- non-crystalline In-Zn oxide of metal composition In:Zn = 1:3, Zn atom (bonded to 5 O; to 4 O without the defect; 3.69 Å from the defect) at an O vacancy (charge 0; the missing O was bonded to 1 In and 3 Zn; nearest metals Zn at 1.5 Å, Zn at 1.5 Å, In at 2.1 Å, Zn at 2.5 Å and Zn at 3.0 Å): r²SCAN (remark: such values missed their lab check; a learned potential made the glass; it may ionize in a larger cell) ⁶⁷Zn NQCC (C_Q) -17.4 MHz, quadrupolar asymmetry parameter ηQ 0.58
- amorphous In-Ga-Zn oxide (In:Ga:Zn = 2:3:1), In atom (with a share of the trapped electrons; neighbours O at 2.08, 2.12, 2.12 and 2.36 Å; nearest metal Zn at 2.53 Å; 2.2 Å from the defect) at an O vacancy with one H 2.9 Å away (charge -1; as H on metal; the missing O was bonded to 2 In and 2 Ga; the metals nearest to the vacant site are Zn at 0.9 Å, In at 2.2 Å, In at 2.4 Å, Ga at 2.6 Å and Zn at 3.4 Å): r²SCAN (remark: a learned potential made the glass; metals trap two of the electrons, and in HSE06 such forms are almost never as stable as charge +1) Δns in the atomic sphere relative to the same atom without the defect 0.12
- Ruddlesden-Popper Ca4Hf3O10, (001) film at +2% biaxial strain, space group P21/c: LDA (remark: not checked against measurements; the Ruddlesden-Popper cell can't hold tilts that may lower it) total-energy difference (strained minus stress-free cell) 216.8 meV per formula unit, average biaxial stress (+ tensile, − compressive) 6.1 GPa
- tungsten mononitride (space group Pm-3m), Ir replacing W (Ir_W): PBEsol on r2SCAN geometries (remark: not checked against measurements) defect formation energy of dissolved Ir, chemical potentials fixed by bulk Ir and bulk W 2.22 eV
- tantalum nitride (Ta4N3) (space group I4/mmm), Sb replacing N (Sb_N), vacancy-ordered rock-salt structure, the lowest of the inequivalent sites: optB86b-vdW on r2SCAN geometries (remark: not checked against measurements) solution energy of Sb relative to bulk Sb and N2 9.89 eV
- the reaction Si2H6* → 2 SiH3* on Ni/Si-terminated NiSi(111) precovered with 2.6 PF3 per nm², 1.16 nm² cell: rev-vdW-DF2 (remark: the surface itself rearranges; the layer rearranges into a higher form than its reference, and a lower one may exist) TS bond distance of the cleaving Si–Si bond 2.65 Å, TS imaginary mode frequency with a frozen slab (absolute value) 162 1/cm, net QTAIM charge on the adsorbate in the transition state 0.13 e, E_ZPE(TS) − E_ZPE(IS) -0.07 eV
- intermediate in the gas-phase protonolysis reaction Mo(CH2CHCH2)4 + HI → Mo(CH2CHCH2)3I + CH3CHCH2, singlet, whose only reacting bonds are the old Mo-C and the new H-C: ωB97X-D3(BJ) r(H–C) for the bond made in the reaction 1.14 Å, H-C MBO (bond formed on reaction) 0.76
- an extra Ge atom in amorphous SiO2 with one OH group to six Si, charge 0, mean over cells' lowest sites: HSE06 on r2SCAN geometries (remark: not checked against measurements; the glass is a bond-switching model) solution energy with a gas-phase Ge atom as reference -2.38 eV
- non-crystalline In-Ga oxide of metal composition In:Ga = 2:1, In atom (bonded to 6 O; 3.50 Å from the defect) at interstitial H (charge +1; as a hydroxyl; nearest metals In at 2.6 Å, In at 2.6 Å, In at 2.8 Å, Ga at 2.8 Å and Ga at 3.0 Å): r²SCAN (remark: not checked against measurements; a learned potential made the glass; without the cell's charged background, about 0.2 eV higher per unit of positive charge; with the core hole its sign may differ) In 1s XPS binding energy shift (initial-state approximation) referenced to the mean of all In sites in the defect-free film -0.17 eV, initial-state chemical shift of the In 1s XPS binding energy from the same atom's defect-free value 0.12 eV
- fluorinated m-HfO2(-111) at a coverage of 18.3 F atoms nm⁻², C atom (bonded to 3 H and Al; one of 2 alike) of intact adsorbed AlMe2(OiPr), coverage 0.76 per nm²: r2SCAN+rVV10 (remark: the surface is metastable, as it has a lower form; a bond of the surface opens) smallest bonded C–H distance 1.09 Å, maximum bond distance r_max(C–H) 1.10 Å, bond length d(C-Al) 1.94 Å, vertical position with respect to the top non-H surface atom prior to adsorption 2.2 Å
- B diffusion along the Σ5 (001) twist grain boundary in bcc Mo: GGA-PBEsol (remark: the same calculation in r2SCAN missed its lab check) diffusion activation energy along [310], including any defect formation 1.81 eV, diffusion activation energy along [-130], including any defect formation 1.81 eV, minimum activation energy over directions, referenced to bulk diffusion 0.57 eV, Ea,gb(min) − Ea,bulk + ΔE_seg -2.79 eV
- one B atom on free-standing single-layer 1H-WS2 with an opposite-face S divacancy of minimal separation: rev-vdW-DF2 on r2SCAN+rVV10 geometries (remark: r2SCAN+rVV10 missed the one such barrier measured; bonds of the sheet break open; partly strain, at r2SCAN+rVV10's lattice constant) E(TS) − E(sheet) − E(free atom) for passage through the sheet -4.44 eV, energy relative to an adatom on the pristine sheet, at the transition state for passing through -2.40 eV
- polar orthorhombic (Pca21) Hf0.5Zr0.5O2 with Y on 6.25% of the cation sites and Ta on 6.25% of the cation sites, (001) film at 0% biaxial strain, one quasi-random Hf14Zr14Y2Ta2O64 cell, uniform polarization reversal with oxygen crossing the cation planes, through Pbcm: r²SCAN (remark: the same calculation in r2SCAN+rVV10 missed its lab check; real films switch at far lower fields) intrinsic coercive field for forward switching, from the steepest slope of the energy path 16.8 MV/cm, backward-switching intrinsic Ec, from the steepest gradient of the energy–polarization path 16.9 MV/cm
- silicon carbide (space group F-43m), Mg_Si at the perfect screw dislocation, Burgers vector 1/2⟨110⟩, line along ⟨110⟩, core structure: glide set, reconstructed with a double period, one defect per 12.3 Å of line: r²SCAN (remark: this method missed its lab check in Si) defect–dislocation interaction energy at EF = Eg/2 above the VBM, attraction counted as positive, charge 0 at the core and -1 in bulk 1.89 eV, Eb to the dislocation (q = 0, Eb > 0 attractive) 2.22 eV, Eb to the dislocation (q = -1, Eb > 0 attractive) 1.85 eV, Eb to the dislocation (q = -2, Eb > 0 attractive) 1.27 eV
- Al2O3 on Al0.25Ga0.75N(0001), O atom (bonded to 3 Al at 1.74 to 1.85 Å; 2.9 Å from the defect's centre; 1.3 Å into the amorphous Al2O3 from the interface at the N face (000-1) of Al0.25Ga0.75N) at an N dangling bond (backed by two Ga and one Al) with S in place of the N (charge 0; 0.6 Å into the Al0.25Ga0.75N from the interface at the N face (000-1) of Al0.25Ga0.75N) in a stack: PBEsol ΔSCF on HSE06 geometries (remark: atoms' shifts narrowly missed their lab check; one small model of the interface; the glass has partly ordered) O 1s XPS peak shift toward higher binding energy from the average position inside the amorphous Al2O3 before the defect is introduced 0.36 eV, ΔE_init(O 1s) relative to the mean binding energy inside defect-free a-Al2O3 0.41 eV, ΔBE(O 1s), final-state component, w.r.t. avg. BE inside defect-free a-Al2O3 -0.05 eV
- amorphous form of InGaZnO4, O atom (bonded to 2 In and 2 Zn; 2.65 Å from the defect) at an O vacancy with one H 2.7 Å away (charge -1; as H on metal; the missing O was bonded to 1 In and 2 Zn; the metals nearest to the vacant site are Zn at 1.2 Å, Zn at 1.8 Å, In at 2.3 Å, Ga at 2.9 Å and Ga at 2.9 Å): HSE06 on r2SCAN geometries (remark: such values missed their lab check; a learned potential made the glass; metals trap two of the electrons, and in HSE06 such forms are almost never as stable as charge +1) oxygen-17 quadrupolar coupling C_Q 3.70 MHz
- nitrogen interstitial in the subsurface region of ZrSi2(021) (Si-terminated), axes c < a < b, the most weakly bound atom of an adsorbed layer of 9.8 N atoms/nm² (6 per cell), with the others left on the surface, most stable site up to 2.58 Å deep: rev-vdW-DF2 (remark: the layer reconstructs the surface, and other reconstructions may be lower; metastable, as a structure with one of the layer's atoms under the surface lies lower) frozen-host frequency of the lowest-lying of the three vibrational modes of the nitrogen atom 376 1/cm, second lowest of the three N normal-mode frequencies in a rigid host 463 1/cm, frequency ν of the stiffest of the three localized N modes with the host held fixed 627 1/cm
- Ge at the Ru(0001)/Ta-terminated WC-type TaN(0001) coincidence interface, one solute atom per 1.01 nm², matched at 16:13 surface cells, rotated by 13.9°, TaN strained by 2.2% and 2.2%: GGA-PBEsol (remark: the same calculation in r2SCAN missed its lab check; an idealized interface, with no sites tried inside the TaN; the conductor would break within itself first) Rice-Wang ΔW_sep per solute, solute retained on the cleaved TaN surface (< 0 embrittling) -0.65 eV
- In-Ga-Zn oxide (amorphous, 1:3:6 metal atomic ratio), Zn atom (bonded to 4 O; 3.57 Å from the defect) at an O vacancy holding one H (charge +1; as H on metal; the missing O was bonded to 1 Ga and 3 Zn; nearest metals Zn at 1.8 Å, Zn at 1.8 Å, Zn at 2.7 Å, Zn at 2.9 Å and Ga at 2.9 Å): r²SCAN (remark: such values missed their lab check; a learned potential made the glass; includes a lasting rearrangement of the glass) ⁶⁷Zn NQCC (C_Q) -16.7 MHz, quadrupolar asymmetry parameter ηQ 0.88
- clean AlSb (110), reaction CCl4(g) → CCl3* + Cl* (dissociative adsorption; CCl3 goes to the Sb atom and Cl to the Al atom) at two bonded surface atoms (bare Al and bare Sb), 1.61 nm² cell: r2SCAN+rVV10 (remark: not checked against measurements) reactant adsorption energy (negative if bound) -0.49 eV, E(product) − E(separated reactants) -2.57 eV
- fluorinated w-ZnO(10-10) (11.9 F/nm²), ligand transfer F* + SiHCl3 → Cl* + SiHFCl2, which hands Cl to a top Zn atom (originally bonded to 4 F and 1 O), 1.34 nm² cell: RPBE//r2SCAN+rVV10 (remark: not checked against measurements; the surface is metastable, as it has a lower form) reactant adsorption energy before reaction (negative means binding) 0.38 eV
- gas-phase abstraction by CF3 from Al(CH3CH(CH3)O)(CH3)2, giving Al(CH3CH(CH2)O)(CH3)2 + CHF3: ωB97X-D3(BJ) charge on Al in the first product from Hirshfeld population analysis 0.60 e, interatomic distance R(C-H) of the newly created bond in the second product 1.10 Å, Mayer bond order of the new C-H bond in the second product 0.99, C Hirshfeld charge (product 2) 0.21 e
- wurtzite-phase Al0.67Sc0.33N(0001) layer between two molybdenum (110) contacts held at the same potential, 8 cation planes thick, ordered alloy with zigzag chains of the rarer cation, bcc Mo strained to fit the film, abrupt single-domain model, with Nb in place of the metal of the electrode's first plane at its top interface, polarized away from the top interface: PBEsol on r2SCAN+rVV10 geometries (remark: not checked against measurements) out-of-plane electric field Ez inside the film (negative if antiparallel to P) 4.0 MV/cm
- ordered Hf0.5Zr0.5O2 (space group Pc), defect pair of the O vacancy and Mg replacing Hf (V_O–Mg_Hf), an ordered alloy, in its lowest form at each charge: HSE06 (remark: not checked against measurements) ΔEf (q = -2, EF = E_VBM) at a hydrostatic volume change ΔV/V0 = -1.5% -20 meV, ΔEf (q = -2, EF = E_VBM) at a hydrostatic volume change ΔV/V0 = +1.5% 18 meV, change in defect formation energy at -2% biaxial strain in the (001) plane for charge state -2, with the Fermi level at the VBM -93 meV, change in defect formation energy at +2% biaxial strain in the (001) plane for charge state -2, with the Fermi level at the VBM 7 meV, change in defect formation energy at -1% strain under uniaxial stress along [100], charge state -2, Fermi level at the VBM -53 meV, change in defect formation energy at +1% strain under uniaxial stress along [100], charge state -2, Fermi level at the VBM 43 meV
- (-111) HfF4 surface, reaction Hf(NMe2)3* + F* → Hf vacancy + HfF(NMe2)3(g) at a top Hf atom (originally bonded to 6 F), 1.78 nm² cell: rev-vdW-DF2//r2SCAN+rVV10 (remark: not checked against measurements; a state may be metastable) energy to desorb the etch product 2.86 eV
- GaSb (F-43m) with Be on 6.25% of the Ga sites (1.1×10²¹ cm⁻³), periodic array of neutral dopants, at the undoped r2SCAN+rVV10 lattice, no spin-orbit coupling: HSE06 on r2SCAN geometries (remark: this method missed its lab check) calculated shift in bandgap energy from the undoped to the doped crystal (host-like band edges) 0.047 eV
- In-Ga-Zn oxide (amorphous, 2:1:2 metal atomic ratio), Ga atom (bonded to 4 O; 3.81 Å from the defect) at an O vacancy with one H 2.1 Å away (charge -1; as H on metal; the missing O was bonded to 3 In and 1 Zn; the metals nearest to the vacant site are Zn at 1.7 Å, In at 1.7 Å, In at 2.1 Å, In at 2.6 Å and Zn at 3.6 Å): r²SCAN (remark: not checked against measurements; a learned potential made the glass; it may ionize in a larger cell; metals trap two of the electrons, and in HSE06 such forms are almost never as stable as charge +1; without the cell's charged background, about 0.2 eV higher per unit of positive charge; with the core hole its sign may differ) Ga 1s XPS binding energy shift (initial-state approximation) referenced to the mean of all Ga sites in the defect-free film 0.25 eV, initial-state chemical shift of the Ga 1s XPS binding energy from the same atom's defect-free value 0.17 eV
- rock-salt magnesium oxide, defect pair of Sc replacing Mg and Ga replacing Mg (Sc_Mg–Ga_Mg), charge -1, spin 1/2, about C2v symmetry, nucleus: O with 5 Mg at 2.03 to 2.13 Å and 1 Sc at 2.20 Å, 2.2 Å from the atom with the most spin, mean of 2 alike: r2SCAN on HSE06 geometries (remark: the sign means little, as η is near 1) electric quadrupole interaction constant eQV_zz/h of O-17 -0.77 MHz
- clean InP (110), reaction Zn(CH3)2(g) → ZnCH3* + CH3* (dissociative adsorption; ZnCH3 goes to the P atom and CH3 to the In atom) at two top atoms that face each other across a trough (bare In and bare P), 1.47 nm² cell: r2SCAN+rVV10 Bader charge of the reacting In atom at the transition state 0.99 e, Bader charge of the reacting P atom at the transition state -0.96 e, Bader charge of the reacting Zn atom at the transition state 0.82 e, Bader charge of the reacting C atom at the transition state -0.53 e
- non-crystalline Ga-Zn oxide of metal composition Ga:Zn = 5:1, O atom (bonded to 2 Ga at 1.77 Å), defect-free, quenched sample 3: LAK on r2SCAN geometries (remark: such values missed their lab check; a learned potential made the glass) oxygen-17 quadrupolar coupling C_Q 5.04 MHz
- NH2/NH-terminated β-Si3N4(0001) (6.0 NH2 nm⁻², 6.0 NH nm⁻²), band of the antisymmetric N-H stretch of weakly hydrogen-bonded NH2 bonded to Si (one mode per cell) at the reacting site after the step N-H* + Si(nPr)(OMe)3 → N-Si(nPr)(OMe)2* + MeOH, 1.5 nm² cell: GGA-PBEsol (remark: the product may have lower forms) average bond length for the stretching mode 1.022 Å
- an O vacancy near the interface of amorphous HfO2 on amorphous SiO2, 0.6 Å into the amorphous HfO2 from interface 2, total charge 0, reaction: the O vacancy + H2 → 2 H on its cations: r2SCAN+rVV10 (remark: one path at one site in one model; not checked against measurements) EIS relative to neutral site + H2(g) 0.79 eV, transition-state energy, ETS, with the bare neutral site and H2 in the gas phase as the energy zero 1.15 eV, energy of the reaction-path end point relative to the neutral site and H2 at infinite separation -0.88 eV